DFT results

Crystal & Space group & System & Method & Remark & Result \\
\hline
breaking of the Si-N bond by OH⁻(aq) in SiN_x modeled as the cluster Si(OH)$_{3}$-NHSiH$_{3}$ & - & 2 further explicit waters, etchant at 1 mol/L, associative path & ωB97M-V/SMD//B3LYP-D4 & this method missed its lab check; the change with temperature is unreliable; ωB97M-V's Si-N barriers are far below those from measured etch rates & ΔG‡ at 80 °C (maximum rise in G from the reactants or any prior minimum) 55.1 kJ/mol; lg(k/s⁻¹) per bond from Eyring theory at 80 °C and c(etchant) = 1 mol/L 4.7 \\
hydroxylated anatase TiO$_{2}$ (001) facet with 4.7 singly coordinated OH groups per nm² & - & C atom (in C7H20NSi, which has no bond to the surface; bonded to 3 H and Si; C-Si 1.85 Å; one of 2 alike) of reacted SiMe3(NEt2) (turned into C7H20NSi (with H from the slab, with no bond to the surface)), coverage 0.78 per nm² & r²SCAN+rVV10 & the real surface's full reconstruction is left out; other products may be lower & d(C–H) 1.09 Å; height z (z = 0 at the top heavy atom of the adsorbate-free surface) 1.9 Å \\
a-SiO$_{2}$ slab carrying 1.4 free OH per nm² of surface & - & etch step (*O)2SiF2 + HF(g) + H2O(g) → (*O)SiF3 + *OH + H2O(g) (HF breaking the Si-O back bond, with H2O as the proton's relay; once the site has reacted with 1 HF), at the Si that starts bonded to F at 1.58, F at 1.58, O at 1.59 and O at 1.60 Å, whose 1.60 Å bond breaks, 1.45 nm² cell & HSE06-D3(BJ)//r²SCAN+rVV10 with a ωB97M-V cluster correction & r2SCAN+rVV10 missed its lab check on barriers; a higher saddle may lie on the way; one patch of a glass that a learned potential made; one site of one small amorphous model; the saddle covers only a later part of the step; the saddle covers only part of the step; the saddle may be that of another motion; the surface is metastable, as it has a lower form & E(TS) − E(adsorbed products) 0.81 eV \\
bare TiC(100) & - & ordered monolayer of the thiol C12H26S (R-SH → RS* + ½ H2, R = dodecyl) & rev-vdW-DF2 & not checked against measurements; a small difference, which magnifies errors & differential reaction energy per molecule from 3.57 to 4.29 molecules/nm² (negative = favorable) -0.5 eV; differential reaction energy per molecule from 4.29 to 5.36 molecules/nm² (negative = favorable) -1.4 eV \\
O-deficient orthorhombic Pca2_1 Hf$_{0.5}$Zr$_{0.5}$O$_{2}$ with uncompensated vacancies on 1.56% of the O sites & - & clamped to the polar phase's (111) plane at 0% biaxial strain, in its own lowest orientation, one quasi-random Hf16Zr16O63 cell & r2SCAN & not checked against measurements & shortest pseudocubic lattice parameter 5.054 Å; middle pseudocubic lattice parameter 5.071 Å; longest pseudocubic lattice parameter 5.264 Å \\
TiN(001)/m-ZrO$_{2}$(010)/TiN(001) (+5.5 O/nm²) & - & O atom (bonded to 3 Zr at 2.09 to 2.11 Å; 2.8 Å from the defect's centre; 4.7 Å into the monoclinic ZrO2(010) from the electrode's outer plane) at interstitial O (4.3 Å into the monoclinic ZrO2(010) from the electrode's outer plane) in a stack & LAK ΔSCF on r²SCAN geometries & atoms' shifts narrowly missed their lab check; one small model of the interface; includes a wider rearrangement of the stack & O 1s chemical shift relative to the same atom in the absence of the defect -0.36 eV \\
Si2H6 adsorbed on Ni/Si-terminated NiSi(111) precovered with 2.6 PF3 per nm² & - & 1.16 nm² cell & rev-vdW-DF2 & - & q$_{Bader}$(ads) 0.05 e; adsorption-induced work function shift Δφ -0.22 eV; highest harmonic vibrational frequency of the adsorbate 2181 cm^-1 \\
P-4m2 phase of GaAlAs$_{2}$ in which silicon substitutes for 12.5% of the aluminum atoms (1.4×10²¹ dopants per cm³) & - & ordered alloy, periodic array of neutral dopants, at the undoped r2SCAN lattice, no spin-orbit coupling & r2SCAN & the same calculation in HSE06 missed its lab check; the sampled k-points may miss some valleys & optical gap widening in a charged cell of the undoped host with as many extra electrons and a uniform positive background 0.495 eV; optical mass m$_{opt}$ with the donors replaced by host atoms and jellium at the same free-electron count 0.365 m0; unscreened ω$_{p}$ of the jellium-compensated pristine host at equal electron concentration 2.27 eV \\
RhSi & Pnma, orthorhombic & Ag$_{Rh}$ center, rich limits set by the pure elements or spontaneous vacancies, ignoring other compounds & r2SCAN & not checked against measurements & dissolution energy of Ag from bulk Ag (Rh-rich) 2.36 eV; dissolution energy of Ag from bulk Ag (Si-rich) 0.66 eV \\
H$_{2}$* → 2 H* on Cp-precovered Rh(211) (2.2 Cp/nm²) & - & 1.78 nm² cell & r²SCAN+rVV10//rev-vdW-DF2 & the same calculation in rev-vdW-DF2 missed its lab check on clean surfaces' barriers; the layer rearranges into a higher form than its reference, and a lower one may exist; the slab's lower magnetic state isn't used & reverse reaction barrier with respect to separately adsorbed products 0.90 eV; E$_{a}$,app (from the gas-phase reactant) -0.29 eV \\
TaF$_{5}$ + PH$_{3}$ → Ta(PH$_{2}$)F$_{4}$ + HF (gas-phase protonolysis) & - & - & r²SCAN-D4//ωB97X-D3(BJ) & the same calculation in ωB97M-V missed its lab check on transition metals' reaction enthalpies & ΔH$_{r}$(T = 298 K) 134.2 kJ/mol \\
OH-terminated m-HfO$_{2}$($\bar{1}$11) (terminal OH: 2.3 nm⁻², bridging OH: 2.3 nm⁻²) & - & Ni atom (in C3NiO3; bonded to 3 C, and to O of the surface) of the adsorbed product of the step Ni(CO)4 → Ni(CO)3* + CO, coverage 0.76 per nm² & PBEsol ΔSCF on r²SCAN+rVV10 geometries & its lab check passed, but had no case like this; its calibration, in a metal, may not carry over; the product may have lower forms; less sure for a transition metal in a compound & Ni 2p3/2 core-level binding energy (CLBE, from the surface's pre-adsorption vacuum level, aligned to one measured peak) 859.76 eV \\
NbAs & I4$_{1}$md, tetragonal & substrate-free layer, 2.95 nm thick, parallel to the (001) plane, 20 atomic layers, unlike faces with the top one Nb-terminated, with 8.3 O atoms/nm² adsorbed in an ordered layer on the top face, 300 K, current along the more conductive in-plane <100> axis & r2SCAN & not checked against measurements & ballistic conductance per unit width G/W 6.24 G₀/nm; conductance per unit cross-section in the ballistic limit 0.164 ×10¹⁵ S/m²; ratio of ballistic conductance per cross-sectional area to that of the bulk 3.26; fraction of bulk conductivity at the same constant scattering time 2.87 \\
Ge$_{4}$SeS$_{3}$ & P$\bar{1}$, triclinic & P$_{i}$ center, an ordered alloy & HSE06 & a lower state may be missing; a charge may not be stable; a further charge may be stable; this method missed its lab check & maximum stable charge state 3 e \\
amorphous gallium zinc oxide with an atomic Ga:Zn ratio of 1:1 & - & O atom (bonded to 1 Ga and 2 Zn; 3.76 Å from the defect) at interstitial H (charge +1; as a hydroxyl; nearest metals Ga at 2.4 Å, Zn at 2.7 Å, Ga at 2.8 Å, Zn at 2.8 Å and Ga at 3.4 Å) & HSE06 on r²SCAN geometries & such values missed their lab check; a learned potential made the glass & nuclear quadrupole coupling constant C_Q of ¹⁷O 5.26 MHz \\
reaction Sc(MeCp)3* → Sc(cyclo[C(CH2)CHCHCHCH])(MeCp)2* + H* on Al/Sc-terminated Al3Sc(111) precovered with 6.9 H per nm² & - & 2.03 nm² cell & rev-vdW-DF2 & the barrier may be too high, as the path starts above the reactants' lowest state; the search may have missed a lower arrangement of the layer & carbon-hydrogen distance in the activated complex (bond being broken) 1.62 Å; TS imaginary mode frequency with a frozen slab (absolute value) 977 cm^-1; net Bader charge of the adsorbate at the transition state -0.79 e; zero-point energy correction to the forward activation energy -0.18 eV \\
CoAl & Pm$\bar{3}$m, cubic & in biaxial tension in (100), equal strains in the plane, free along its normal & r2SCAN & run without spin, though a magnetic state lies lower at the highest stress & volumetric strain under a biaxial strain of 0.8% 1.1 %; volumetric strain under a biaxial strain of 2% 2.7 %; volumetric strain under a biaxial strain of 4% 5.6 % \\
AlHBr adsorbed on Al-terminated D023-ZrAl3(110) & - & - & rev-vdW-DF2 & - & q$_{Bader}$(ads) -0.70 e; ΔΦ (after minus before adsorption) at one adsorbate per 1.47 nm² 0.37 eV; highest harmonic vibrational frequency of the adsorbate 1238 cm^-1 \\
Ru(tmm)(CO)3 adsorbed on Ru(10-15) precovered with 8.9 O per nm² & - & 1.69 nm² cell, tmm: trimethylenemethane & r²SCAN+rVV10//rev-vdW-DF2 & the same calculation in rev-vdW-DF2 missed its lab check on clean surfaces; the layer rearranges into a higher form than its reference, and a lower one may exist; an adsorbed state may be short-lived; the layer has a lower arrangement that the search missed; the search may have missed a lower arrangement of the layer & ΔE$_{ads}$ (negative for stable adsorption) -3.41 eV \\
GaAs & - & S$_{As}$–H$_{i}$ pair, net spin 0 μB at charge +2 and 1 μB at charge +1, in a metastable form at charge +1 & DD-r²SCAN & one charge is never the lowest (negative U); the pair isn't bound at some charges; such barriers missed their lab check, and real ones can be far lower & Marcus-theory energy barrier to electron capture, initial charge +2 0.01 eV; classical barrier for hole capture at charge state +1 (configuration-coordinate diagram) 0.16 eV; hole capture barrier from Marcus theory (initial charge state +1) 0.17 eV \\
Hf in place of Ti at the head-to-tail 90° domain wall on (101) in tetragonal PbTiO3 & - & charge 0, defect at (0.5, 0.5, 0.5) of the non-polar parent's cell, one defect per 89 Å² of wall & PBEsol on r²SCAN+rVV10 geometries & not checked against measurements; a lower bound & highest overall energy barrier for domain-wall motion past the defect in the easier direction 0.166 eV; maximum cumulative energy rise as the domain wall passes the defect, harder direction 0.167 eV; domain-wall motion barrier without the defect, for the same wall area 0.047 eV \\
a free-standing (100) film of 6 cation layers cut from non-polar orthorhombic (Pbcn) ZrO2 & - & indexed on a 5.0 × 5.6 × 5.2 Å cell, in-plane lattice relaxed, with areas as cut, bare & HSE06 on r²SCAN+rVV10 geometries & not checked against measurements; the Pbcn crystal isn't quite a minimum; the film left that phase as it relaxed, and what it became depends on the search & surface excess energy per unit area relative to the parent crystal, averaged over both sides 1.165 J m⁻²; excess energy over the monoclinic bulk crystal (space group P21/c) 464.7 meV per cation; abs(E$_{vac}$(top face) − E$_{vac}$(bottom face)) 0.00 eV \\
amorphous indium zinc oxide with an atomic In:Zn ratio of 1:5 & - & Zn atom (bonded to 4 O; 2.76 Å from the defect) at an O vacancy with one H 3.5 Å away (charge -1; as H on metal; the missing O was bonded to 1 In and 3 Zn; the metals nearest to the vacant site are In at 1.6 Å, Zn at 1.9 Å, Zn at 2.6 Å, Zn at 2.6 Å and Zn at 3.0 Å) & HSE06 on r²SCAN geometries & such values missed their lab check; a learned potential made the glass; metals trap two of the electrons, and in HSE06 such forms are almost never as stable as charge +1; includes a lasting rearrangement of the glass & ⁶⁷Zn quadrupole coupling constant (C_Q) 33.7 MHz \\
amorphous Ga-Zn oxide (Ga:Zn = 2:1) & - & O atom (bonded to 2 Ga and 1 Zn at 1.82 to 1.97 Å) (the lower in coupling of 2 such), defect-free, quenched sample 8 & HSE06 on r²SCAN geometries & such values missed their lab check; a learned potential made the glass & nuclear quadrupole coupling constant C_Q of ¹⁷O 5.33 MHz \\